Sr3Hf2ZrO9 (P4/mmm, No. 123) (biaxial ε∥ = +3%, (001) plane) was studied in DFT (r2SCAN), where its strain normal to the (001) plane equals -1.210 %.
ordered Hf0.8Ti0.2N (I4/mmm, No. 139) (biaxial ε∥ = +0.5%, (001) plane) was studied in DFT (r2SCAN), where its strain normal to the (001) plane equals -0.258 %.
SrMnCoAs2 (I-4m2) (-1.6% biaxial strain in the (001) plane) was studied in DFT-PBEsol, where its strain normal to the (001) plane equals 3.287 %.
Within DFT-PBEsol, PbSn4Se5 (I4/mmm, No. 139) (biaxial ε∥ = -1.2%, (001) plane) is found to have a strain normal to the (001) plane of 0.198 %.
CeAlSn (I41md, No. 109) (biaxial ε∥ = -0.8%, (001) plane) was studied in DFT-PBEsol, where its strain normal to the (001) plane equals 0.634 %.
Fe6CoPt (P4/mmm) (+1% biaxial strain in the (001) plane) was studied in DFT-PBEsol, where its strain normal to the (001) plane equals -1.336 %.
Sn5MgO6 (P4mm) (+1.6% biaxial strain in the (001) plane) was studied in r²SCAN+D3(BJ), where its strain normal to the (001) plane equals -1.485 %.
AgIn (P4/mmm, No. 123) (biaxial ε∥ = +3.6%, (001) plane) was studied in DFT (LDA), where its strain normal to the (001) plane equals -4.289 %.
Within DFT-PBE, B2AsSb (P-4m2, No. 115) (biaxial ε∥ = -1%, (001) plane) is found to have a strain normal to the (001) plane of 0.527 %.
Within DFT-PBEsol, Pb2HfTiO6 (I4/m, No. 87) (biaxial ε∥ = +0.8%, (001) plane) is found to have a strain normal to the (001) plane of -0.592 %.
Within DFT-PBE, Cu2MnGaSe4 (I-4, No. 82) (biaxial ε∥ = -0.8%, (001) plane) is found to have a strain normal to the (001) plane of 1.040 %.
NiCu4Zn5 (P4/mmm, No. 123) (biaxial ε∥ = +0.8%, (001) plane) was studied in DFT-PBE, where its strain normal to the (001) plane equals -1.168 %.
Fe3Co2Ni7 (P-4m2, No. 115) (biaxial ε∥ = +1.2%, (001) plane) was studied in DFT-PBEsol, where its strain normal to the (001) plane equals -1.417 %.
Within DFT-PBEsol, TiNbO4 (I-4m2, No. 119) (biaxial ε∥ = +2.4%, (001) plane) is found to have a strain normal to the (001) plane of -4.011 %.
layered perovskite Sr2MoO4 (I4/mmm) (+3% biaxial strain in the (001) plane) was studied in DFT-PBEsol, where its strain normal to the (001) plane equals -2.341 %.
Within DFT-PBE, Ba2TiSnO6 (P4/mmm) (+1.5% biaxial strain in the (001) plane) is found to have a strain normal to the (001) plane of -1.000 %.
TiMoC (I-4m2, No. 119) (biaxial ε∥ = +1%, (001) plane) was studied in DFT-PBE, where its strain normal to the (001) plane equals -0.953 %.
HfNi2Si2 (I4/mmm, No. 139) (biaxial ε∥ = -2.4%, (001) plane) was studied in DFT-PBE, where its strain normal to the (001) plane equals 2.520 %.
manganese sulfide (MnS) (I-4m2, No. 119) (biaxial ε∥ = -1%, (001) plane) was studied in DFT-PBE, where its strain normal to the (001) plane equals 1.351 %.
Within DFT-PBEsol, rutile ruthenium dioxide (biaxial ε∥ = -1%, (001) plane) is found to have a strain normal to the (001) plane of 0.736 %.
Sr2HfRuO6 (I4/m, No. 87) (biaxial ε∥ = +1%, (001) plane) was studied in DFT-PBEsol, where its strain normal to the (001) plane equals -0.522 %.
super-tetragonal bismuth ferrite (biaxial ε∥ = +0.8%, (001) plane) was studied in rev-vdW-DF2, where its strain normal to the (001) plane equals -1.034 %.
Within DFT-PBE, Ba2Bi (I4/mmm, No. 139) (biaxial ε∥ = +2%, (001) plane) is found to have a strain normal to the (001) plane of -0.878 %.
Within DFT-PBEsol, Hf2TiCN2 (I4mm, No. 107) (biaxial ε∥ = -0.5%, (001) plane) is found to have a strain normal to the (001) plane of 0.197 %.